Crystal & Case & Theory & Remark & log_10 K (25 °C) \\
\hline
[MoO3(C2H4NO2)(H2O)]⁻ + C2H5NO2 = [MoO3(C2H4NO2)(C2H5NO2)]⁻ + H2O (aqueous) & ligand, in any protonation state: glycinate & r²SCAN-D4/SMD//B3LYP-D4 with 12 explicit outer waters & not checked against measurements, and ωB97M-V/SMD's mean absolute error on binding constants is 1.8 log units & -1.0 \\